Calculated properties

* hexagonal La2O3, pair made of a substitutional germanium impurity at the lanthanum site and a substitutional silicon impurity at the lanthanum site, charge -1, spin 1/2, about C1 symmetry, nucleus: La with 7 O at 2.36 to 2.80 Å, 3.41 Å from the atom with the most spin: HSE06 (remark: this charge is never the stable one; the isotropic part lacks core polarization) ¹³⁹La A-tensor principal component (smallest in magnitude) -3.32 MHz, intermediate-magnitude principal value of the ¹³⁹La hyperfine tensor -11.7 MHz, eigenvalue of the ¹³⁹La hyperfine interaction tensor with the largest absolute value -12.9 MHz